First-principles data

Crystal & Symmetry & Case & Method & Remark & Magnetization M [μB/atom] \\
\hline
Mg2ZnCoF8 & P-1 & +3.38% shear strain between [100] and [001] & DFT (PBEsol) & - & 0.25 \\
triclinic C$_{20}$H$_{14}$MnS$_{10}$ & #2 & - & hybrid DFT (HSE06) & - & 0.07 \\
cubic Al$_4$Mn$_8$TiTa$_3$ & #221 & - & DFT (PBEsol) & - & 0.56 \\
monoclinic CuCo$_2$ & #10 & - & EV93 & - & 1.12 \\
tetragonal OsMn$_7$ & #139 & - & DFT (PBEsol) & - & 0.12 \\
DyLi2Pb & Fm-3m & on the lattice of DyPd2Pb & PBEsol+U & - & 1.02 \\
cubic AlCo$_2$Si & #225 & spins alternating (110) planes & DFT (r2SCAN) & - & 0.00 \\
Fe2Pt7 & P-31m & +1.5% uniaxial strain along [0001] & PBEsol+SOC & - & 0.91 \\
CoPt2Cu2 & P-3m1 & +2.4% uniaxial strain along [0001] & DFT-LDA & - & 0.42 \\
rhombohedral Ni$_2$PdCo$_5$ & #160 & at 5 GPa & DFT (r2SCAN) & - & 1.37 \\
trigonal Ti$_2$Co$_3$Si & #164 & - & MS1 & - & 0.50 \\
orthorhombic Mn$_6$Fe$_5$Ge & #71 & - & DFT (r2SCAN) & - & 2.96 \\
Ti2FeN & R-3m & - & PBEsol+SOC & - & 0.26 \\
trigonal Co$_7$Al$_2$Ru$_3$ & #156 & - & BEEF-vdW & - & 0.61 \\
cubic CuCo$_4$Ti & #216 & - & DFT (PBEsol) & doubtful & 0.62 \\
orthorhombic Ag$_3$Ni$_4$Co & #35 & on the lattice of CoNi4Cu3 & DFT (r2SCAN) & - & 0.46 \\